Calculated properties

crystal & symmetry & functional & net spin moment [μB/atom] \\
\hline
LaInS3 & #62 & GGA-PBE & 0.00 \\
OsAsTe & #14 & r²SCAN & 0.00 \\